Computed values

tin monosulfide (SnS) in P6_3mc by PBE (remark: doubtful: it includes the strain energy of another functional's geometry) => energy relative to the Pnma structure 132.2 meV/atom